At the hybrid DFT (HSE06) level, InCr5S8 in C2/m shows an optical dielectric constant of 9.21, a refraction index of 3.03, a birefringence Δn of 0.275, a sub-bandgap reflectance of 0.254 and an electronic dipole polarizability of 45.1 Å³ per formula unit. As measured, LiSrAlF6 (colquiriite, P-31c) has a refractive index of 1.4 (single crystal, Cr3+-doped laser crystal). At the DFT (r2SCAN) level, LiSrAlF6 in P-31c shows an optical dielectric constant of 1.97, an ε_ionic of 4.69, a refraction index of 1.40, a birefringence Δn of 0.008, a sub-bandgap reflectance of 0.028 and an electronic dipole polarizability of 6.64 Å³ per formula unit. According to r²SCAN+U and HSE06, BaFe3(PO4)3 in Imma has an optical dielectric constant of 3.20, an ε_ionic of 6.38, a refraction index of 1.79, a birefringence Δn of 0.058, a sub-bandgap reflectance of 0.080 and an electronic dipole polarizability of 24.0 Å³ per formula unit. According to r²SCAN+rVV10 and PBEsol+U, MnSb2Se4 in C2/m has an optical dielectric constant of 14.3, a refraction index of 3.78, a birefringence Δn of 0.661, a sub-bandgap reflectance of 0.339, an electronic dipole polarizability of 35.6 Å³ per formula unit and a wavenumber of the highest-lying longitudinal polar phonon of 228 cm⁻¹. At the hybrid DFT (HSE06) level, TaYLa2O7 in Cmcm shows an optical dielectric constant of 4.12, a refraction index of 2.03, a birefringence Δn of 0.028, a sub-bandgap reflectance of 0.115 and an electronic dipole polarizability of 19.6 Å³ per formula unit. According to hybrid DFT (HSE06), AlInCa2S5 in Cmc2_1 has an optical dielectric constant of 5.33, a refraction index of 2.31, a birefringence Δn of 0.049, a sub-bandgap reflectance of 0.156 and an electronic dipole polarizability of 27.4 Å³ per formula unit. At the DFT (r2SCAN) level, Zn2Ba2ClF7 in P2_1/m shows an optical dielectric constant of 2.58, an ε_ionic of 10.3, a refraction index of 1.61, a birefringence Δn of 0.042, a sub-bandgap reflectance of 0.054 and an electronic dipole polarizability of 15.6 Å³ per formula unit. According to r²SCAN+U and PBEsol+U, FeSc2S4 in Fd-3m has an optical dielectric constant of 8.07, an ε_ionic of 9.12, a refraction index of 2.84, a birefringence Δn of 0.000, a sub-bandgap reflectance of 0.230 and an electronic dipole polarizability of 24.7 Å³ per formula unit. According to hybrid DFT (HSE06), InSr2F7 in P2_1/c has an optical dielectric constant of 2.26, a refraction index of 1.50, a birefringence Δn of 0.008, a sub-bandgap reflectance of 0.040 and an electronic dipole polarizability of 9.84 Å³ per formula unit. According to hybrid DFT (HSE06), MoAgO3F in P2_1/m has an optical dielectric constant of 4.23, a refraction index of 2.06, a birefringence Δn of 0.278, a sub-bandgap reflectance of 0.120 and an electronic dipole polarizability of 10.5 Å³ per formula unit. At the r²SCAN+U and HSE06 level, Ru2NiBaO8 in C2/m (remark: has imaginary modes) shows an optical dielectric constant of 4.05, a refraction index of 2.01, a birefringence Δn of 0.156, a sub-bandgap reflectance of 0.113, an electronic dipole polarizability of 22.3 Å³ per formula unit and a wavenumber of the highest-lying longitudinal polar phonon of 878 cm⁻¹. At the hybrid DFT (HSE06) level, IrGa2O6 in Pnnm shows an optical dielectric constant of 13.6, a refraction index of 3.69, a birefringence Δn of 2.470, a sub-bandgap reflectance of 0.329 and an electronic dipole polarizability of 18.6 Å³ per formula unit. At the DFT (r2SCAN) level, Nb2Sr3O8 in R-3m (remark: has imaginary modes) shows an optical dielectric constant of 3.43, a refraction index of 1.85, a birefringence Δn of 0.031, a sub-bandgap reflectance of 0.089, an electronic dipole polarizability of 21.8 Å³ per formula unit and a wavenumber of the highest-lying longitudinal polar phonon of 910 cm⁻¹. According to r²SCAN+U and HSE06, V2Ni2SrO8 in I4_1cd has an optical dielectric constant of 4.19, an ε_ionic of 8.06, a refraction index of 2.05, a birefringence Δn of 0.022, a sub-bandgap reflectance of 0.118 and an electronic dipole polarizability of 19.0 Å³ per formula unit. According to DFT (r2SCAN), LiMoO6P in P2_1/c has an optical dielectric constant of 3.18, an ε_ionic of 6.26, a refraction index of 1.78, a birefringence Δn of 0.176, a sub-bandgap reflectance of 0.079 and an electronic dipole polarizability of 11.3 Å³ per formula unit. At the r²SCAN and r²SCAN+rVV10 level, Ca3TeS2 in P-3m1 shows an optical dielectric constant of 5.21, an ε_ionic of 6.03, a refraction index of 2.28, a birefringence Δn of 0.038, a sub-bandgap reflectance of 0.153 and an electronic dipole polarizability of 21.5 Å³ per formula unit. In the lab, Co2B2O5 (P-1) shows a refractive index of 1.86 (at 589 nm, greatest principal value). At the hybrid DFT (HSE06) level, Co2B2O5 in P-1 shows an optical dielectric constant of 3.26, a refraction index of 1.80, a birefringence Δn of 0.101, a sub-bandgap reflectance of 0.082 and an electronic dipole polarizability of 8.98 Å³ per formula unit. According to r²SCAN+U+rVV10 and HSE06, CrXeF6 in P2_1/c has an optical dielectric constant of 2.45, an ε_ionic of 2.02, a refraction index of 1.57, a birefringence Δn of 0.210, a sub-bandgap reflectance of 0.049 and an electronic dipole polarizability of 10.2 Å³ per formula unit. At the hybrid DFT (HSE06) level, Y2ScVO6 in R3 shows an optical dielectric constant of 4.19, a refraction index of 2.05, a birefringence Δn of 0.063, a sub-bandgap reflectance of 0.118 and an electronic dipole polarizability of 15.1 Å³ per formula unit. According to DFT (r2SCAN), SnSrBaO4 in Cmcm (remark: has imaginary modes) has an optical dielectric constant of 3.83, a refraction index of 1.96, a birefringence Δn of 0.028, a sub-bandgap reflectance of 0.105, an electronic dipole polarizability of 12.7 Å³ per formula unit and a wavenumber of the highest-lying longitudinal polar phonon of 753 cm⁻¹. According to r²SCAN and r²SCAN+rVV10, Mg3LaSb3 in R-3 has an optical dielectric constant of 10.5, an ε_ionic of 7.31, a refraction index of 3.25, a birefringence Δn of 0.184, a sub-bandgap reflectance of 0.280 and an electronic dipole polarizability of 39.2 Å³ per formula unit. At the hybrid DFT (HSE06) level, RhGaZn3O6 in R3m shows an optical dielectric constant of 4.35, a refraction index of 2.08, a birefringence Δn of 0.172, a sub-bandgap reflectance of 0.124 and an electronic dipole polarizability of 15.5 Å³ per formula unit. At the hybrid DFT (HSE06) level, Ga2SrAs2O7 in R32 shows an optical dielectric constant of 2.96, a refraction index of 1.72, a birefringence Δn of 0.103, a sub-bandgap reflectance of 0.070 and an electronic dipole polarizability of 18.3 Å³ per formula unit. At the r²SCAN+U and HSE06 level, V2Gd5O12 in C2 shows an optical dielectric constant of 4.35, an ε_ionic of 14.0, a refraction index of 2.09, a birefringence Δn of 0.167, a sub-bandgap reflectance of 0.124 and an electronic dipole polarizability of 31.8 Å³ per formula unit.